DFT results

Compound & Space group & Case & Functional & Result \\
\hline
calcium copper nickel oxide (Ca$_7$Cu$_8$NiO$_{16}$) & Amm2 & - & r2SCAN+U & calculated E$_g$ 1.0 eV \\
Ta-Pd compound Ta$_3$Pd$_4$ & P4/mmm & - & r²SCAN & compression modulus 220 GPa \\
PaFe3 & P63/mmc & - & r²SCAN & heat of formation 0.2 eV atom⁻¹ \\
tetragonal germanium dioxide & - & - & DD-r2SCANH with spin-orbit coupling & lowest direct band-to-band transition energy minus band gap in DD-r2SCANH 0.00 eV \\
cesium hafnium sulfide (Cs$_2$HfS$_3$) & Cmcm & - & r2SCAN+rVV10 & mean atomic volume 33 Å³/atom \\
RaLaYSnOS & P4/nmm & - & r2SCAN+rVV10 & heat of formation -2.2 eV atom⁻¹ \\
silver gold indium oxide (AgAu$_2$In$_3$O$_6$) & C2/m & - & HSE06 & calculated minimum vertical gap between the valence and conduction bands 2.27 eV; calculated band-gap energy (incl. SOC) 1.12 eV \\
rhodium tantalum oxide (RhTaO$_4$) & I4$_1$md & - & r2SCAN+rVV10 & compression modulus 255 GPa \\
PtPb & P63/mmc & (11-20) surface & the study of adsorption in the RPA (on RPBE's orbitals and structures) & ΔE$_{RPA}$(top − best non-top site) for CO 0.38 eV; RPA energy of H at the top site relative to its most stable non-top site 0.59 eV \\
Sr$_4$Se$_3$S & Pm$\bar{3}$m & - & r2SCAN+rVV10 & magnetic moment per atom 0.0 Bohr magnetons per atom \\
C36 TaZn2 & P63/mmc & (0001) surface, slab: large & RPBE & RPBE ΔE$_{ads}$(*Cl) -2.12 eV; adsorption energy of OH calculated with the RPBE functional -1.67 eV; Cl adsorption energy minus OH adsorption energy (RPBE) -0.44 eV \\
Ba-Mn-Bi compound BaMn$_2$Bi$_2$ & P$\bar{3}$m1 & - & r2SCAN+rVV10 & elastic shear modulus 22 GPa; tensile modulus 56 GPa \\
Be2SnSiP4 & I-4 & - & r2SCAN+rVV10 & compression modulus 90 GPa \\
Cr-Rh-Al compound Cr$_{46}$Rh$_7$Al$_6$ & I4/mmm & - & r²SCAN & heat of formation -0.2 eV atom⁻¹ \\
actinium beryllium oxide (Ac$_4$Be$_3$O$_9$) & Aem2 & - & r²SCAN & heat of formation -3.3 eV atom⁻¹ \\
dititanium carbide & I4$_1$/amd & - & r²SCAN & heat of formation -0.7 eV atom⁻¹ \\